| Formula | Space group | Functional | Remark | Formation energy from the elements [eV atom⁻¹] |
|---|---|---|---|---|
| GaAl2BN4 | Pm | MACE-MPA-0+D3(BJ) (machine-learned potential) | - | -1.05 |
| LiSrLaNb3O9 | P3m1 | DFT-PBE | - | -2.76 |
| Au2PbSnS5 | P3m1 | vdW-DF-cx | - | -0.25 |
| SnGeSi2O8 | Cmm2 | DFT-PBE | - | -2.00 |
| HfNbSe4 | C2/m | PBE+D3(BJ) | - | -1.05 |
| HfZrN2 | P4/mmm | vdW-DF-C09 | doubtful: it includes the strain energy of another functional's geometry | -2.24 |
| Zr2P3I3 | Pm | RPBE | doubtful: it includes the strain energy of another functional's geometry | -0.44 |
| beta-Mg2P2O7 | C2/m | MACE-MPA-0+D3(BJ) (machine-learned potential) | - | -2.78 |
| HfCoNi2Si4 | Pm | DFT-PBE | - | -0.45 |
| In3GaAs3Bi | Amm2 | DFT-PBEsol | - | -0.07 |
| AuCuCl2 | P3m1 | PBE+SOC | doubtful: it includes the strain energy of another functional's geometry | -0.13 |
| Mo2ZrVSe8 | P-3m1 | r2SCAN+rVV10 | doubtful: it includes the strain energy of another functional's geometry | -0.78 |
| W2S3Te | P3m1 | PBE+D3(BJ) | - | -0.69 |
| ScInO3 | R32 | DFT-PBEsol | - | -2.59 |
| RuNiCu2 | R3m | DFT-PBE | - | 0.12 |
| NaSnN | P6_3mc | SevenNet-0 (machine-learned potential) | - | -0.07 |
| NaLaHf2O6 | I-42m | DFT-PBE | - | -3.25 |
| SiTeO4 | Cmmm | DFT-PBE | - | -1.48 |
| Ti2GaAl | Pmmm | PET-OMAD-S (machine-learned potential) | - | -0.47 |
| SnGeSi14 | P-4m2 | SevenNet-l3i5 (machine-learned potential) | - | 0.05 |
| CoNi4Cu5 | P-6m2 | PET-OMat-S (machine-learned potential) | - | 0.05 |
| GaAlAsBi | I2_12_12_1 | DFT-r2SCAN | - | -0.24 |
| HfTi2Ta2N5 | R3m | MACE-MPA-0 (machine-learned potential) | - | -1.46 |
| Cu2GaAlS4 | I-4 | WC | doubtful: it includes the strain energy of another functional's geometry | -0.73 |